Simulation summary

[DFT-r2SCAN] a-InGaZnO4 (low density, 5.53 g/cc), O atom (bonded to 1 Ga and 2 Zn; to 2 Ga and 1 Zn without the defect; 1.65 Å from the defect) at an O vacancy (charge +2; the missing O was bonded to 1 In, 1 Ga and 1 Zn; nearest metals Ga at 1.8 Å, Zn at 1.8 Å, In at 2.2 Å, Zn at 2.8 Å and Zn at 3.3 Å) (remark: not checked against measurements; a learned potential made the glass; without the cell's charged background, about 0.2 eV higher per unit of positive charge; with the core hole its sign may differ): initial-state oxygen 1s core-electron binding energy minus its mean value in the film without defects = 0.04 eV, O 1s BE shift (initial state only, same atom, defective minus pristine) = -0.09 eV